First-principles data

## reaction Ni(Me-amd)2* → Ni(Me-amd)* + Me-amd* on Al/Ni-terminated NiAl(110) precovered with 1.8 CH3CH(CH2)CH3 per nm², 1.64 nm² cell, Me-amd: N,N'-dimethylacetamidinate
rev-vdW-DF2 results
Ni-N separation at the saddle point for the dissociating bond: 2.89 Å
transition-state imaginary-mode wavenumber with immobile slab atoms, sign dropped: 92 cm^-1
net charge on the adsorbate at the saddle point (Bader partitioning): -1.62 e
zero-point energy contribution to the forward activation barrier: -0.05 eV